formula & case & method & remark & E$_{th}$ (thermochemical, 0 K) [eV] \\
\hline
dissociative ionization of gaseous Ir(CO)$_3$(NO) by electron impact to give Ir(CO)$_3$ + NO⁺ + 2 e⁻ & - & r2SCAN-D4//ωB97X-D3(BJ) & not checked against measurements & 11.97 \\
gas-phase dissociative electron attachment e⁻ + Mo(CO)4(SMe2) → Mo(CO)3(SMe2)⁻ + CO & - & r2SCAN-D4//ωB97X-D3(BJ) & not checked against measurements & 0.63 \\
gas-phase dissociative ionization e⁻ + NHiPr → NiPr + H⁺ + 2 e⁻ & parent molecule: isopropylaminyl radical & B2GP-PLYP-D3(BJ)//ωB97X-D3(BJ) & not checked against measurements & 17.14 \\
gas-phase ion-pair formation e⁻ + SiF(OMe) → Si(OMe)⁺ + F⁻ + e⁻ & - & ωB97M-V//ωB97X-D3(BJ) & not checked against measurements & 9.28 \\
dissociative electron ionisation of an isolated BiF$_4$ molecule giving neutral BiF$_3$, F⁺ and 2 outgoing electrons & - & B2GP-PLYP-D3(BJ)//ωB97X-D3(BJ) & not checked against measurements & 18.25 \\
SiH$_2$F + H⁻ channel of DEA to gaseous SiH$_3$F & - & r2SCAN-D4//ωB97X-D3(BJ) & not checked against measurements & 3.11 \\
electron-induced heterolytic cleavage CF$_3$SO$_3$H → CF$_3$SO$_3$⁺ + H⁻ with isomerization of the cation in the gas phase & parent molecule: trifluoromethanesulfonic acid & PBE0-D3(BJ)//ωB97X-D3(BJ) & not checked against measurements & 12.51 \\
fragmentation of an isolated RuH$_2$(PF$_3$)$_3$ molecule into RuH$_2$(PF$_3$)$_2$⁻ and PF$_3$ upon electron attachment & - & B2GP-PLYP-D3(BJ)//ωB97X-D3(BJ) & not checked against measurements & -0.10 \\
gas-phase ion-pair formation e⁻ + SnCpMe3 → SnCpMe2⁺ + CH3⁻ + e⁻ & - & PBE0-D3(BJ)//ωB97X-D3(BJ) & not checked against measurements & 8.74 \\
the gas-phase dissociative ionization e⁻ + SnH2Cl2 → SnHCl2⁺ + H + 2 e⁻ & - & r2SCAN-D4//ωB97X-D3(BJ) & not checked against measurements & 11.21 \\
gas-phase ion-pair formation e⁻ + GeMe3(SiCl3) → GeMe2(SiCl3)⁺ + CH3⁻ + e⁻ & - & ωB97M-V//ωB97X-D3(BJ) & not checked against measurements & 10.12 \\
gas-phase dissociative ionization e⁻ + Ge2H4 → GeH2⁺ (as loosely held pieces) + GeH2 + 2 e⁻ & parent molecule: digermene & ωB97M-V//ωB97X-D3(BJ) & not checked against measurements; unsure, as CCSD(T) disagrees & 10.27 \\
the gas-phase dissociative electron attachment e⁻ + Ru(EtCp)Et(CO) → Ru(EtCp)(CO) + C2H5⁻ & - & r2SCAN-D4//ωB97X-D3(BJ) & not checked against measurements & 3.26 \\
ionizing electron–Ti(NCO)$_4$ collision in the gas phase that yields the Ti(NCO)$_3$ cation, a neutral NCO fragment and 2 free electrons & - & r2SCAN-D4//ωB97X-D3(BJ) & not checked against measurements & 12.28 \\
electron-induced ion-pair dissociation of gaseous Si(SiH$_3$)$_3$ into SiH$_3$⁺ and Si(SiH$_3$)$_2$⁻ & - & r2SCAN-D4//ωB97X-D3(BJ) & not checked against measurements & 8.86 \\
the gas-phase dissociative ionization e⁻ + SnFI2 → SnFI⁺ + I + 2 e⁻ & - & ωB97M-V//ωB97X-D3(BJ) & not checked against measurements & 9.86 \\
the gas-phase dissociative electron attachment e⁻ + InMe2(NHMe) → InMe2 + NHMe⁻ & - & CCSD(T)//ωB97X-D3(BJ) & not checked against measurements & 2.58 \\
ionizing electron–Sb(NH$_2$)$_2$ collision in the gas phase that yields the Sb(NH$_2$) cation, a neutral NH$_2$ fragment and 2 free electrons & - & r2SCAN-D4//ωB97X-D3(BJ) & not checked against measurements & 9.89 \\
gas-phase dissociative electron attachment e⁻ + SiMe3(NiPr2) → SiMe3 + NiPr2⁻ & - & ωB97M-V//ωB97X-D3(BJ) & not checked against measurements & 3.30 \\
the gas-phase dissociative ionization e⁻ + Ru(C4H6)(CO)3 → Ru(C4H6)(CO)2 + CO⁺ + 2 e⁻ & ligand: butadiene & r2SCAN-D4//ωB97X-D3(BJ) & not checked against measurements & 15.71 \\
gas-phase ion-pair formation e⁻ + Co(CO)2(NO)(NCMe) → Co(CO)2(NCMe)⁺ + NO⁻ + e⁻ & NCMe: acetonitrile & r2SCAN-D4//ωB97X-D3(BJ) & not checked against measurements & 8.41 \\
the gas-phase ion-pair formation e⁻ + GeCl(NH2) → Ge(NH2)⁺ + Cl⁻ + e⁻ & - & ωB97M-V//ωB97X-D3(BJ) & not checked against measurements & 7.37 \\
polar dissociation of an isolated SnHI$_3$ molecule to SnHI$_2$⁺ and I⁻ by electron impact & - & PBE0-D3(BJ)//ωB97X-D3(BJ) & not checked against measurements & 7.11 \\
the gas-phase ion-pair formation e⁻ + Hdmap → (CH3)2NCH2C(CH3)OH⁺ (rearranged) + H⁻ + e⁻ & parent molecule: 1-dimethylamino-2-propanol & CCSD(T)//ωB97X-D3(BJ) & not checked against measurements & 8.05 \\
gas-phase ion-pair formation e⁻ + HfCl3(OiPr) → HfCl3⁻ + OiPr⁺ (rearranged) + e⁻ & - & PBE0-D3(BJ)//ωB97X-D3(BJ) & not checked against measurements & 9.76 \\
gas-phase dissociative electron attachment e⁻ + 2-C5F8 → CF3CF2CCCF2 + F⁻ & parent molecule: octafluoro-2-pentyne & B2GP-PLYP-D3(BJ)//ωB97X-D3(BJ) & not checked against measurements & 1.50 \\
gas-phase dissociative electron attachment e⁻ + SnMe(NH2)2 → SnMe(NH2)⁻ + NH2 & - & ωB97M-V//ωB97X-D3(BJ) & not checked against measurements & 1.28 \\
the gas-phase dissociative ionization e⁻ + SiF3(OH) → SiF2(OH) + F⁺ + 2 e⁻ & - & CCSD(T)//ωB97X-D3(BJ) & not checked against measurements & 24.43 \\
gas-phase ion-pair formation e⁻ + InCl3(py) → InCl2(py)⁺ + Cl⁻ + e⁻ & py: pyridine & PBE0-D3(BJ)//ωB97X-D3(BJ) & not checked against measurements & 6.89 \\
F-loss channel forming TiF(NH$_2$)⁻ in DEA to gaseous TiF$_2$(NH$_2$) & - & ωB97M-V//ωB97X-D3(BJ) & not checked against measurements & 5.76 \\
electron-induced ion-pair dissociation of gaseous Ir(CO)$_3$(NO) into CO⁺ and Ir(CO)$_2$(NO)⁻ & - & ωB97M-V//ωB97X-D3(BJ) & not checked against measurements & 13.32 \\
SbF$_3$ + F⁻ channel of DEA to gaseous SbF$_4$ & - & PBE0-D3(BJ)//ωB97X-D3(BJ) & not checked against measurements & -1.56 \\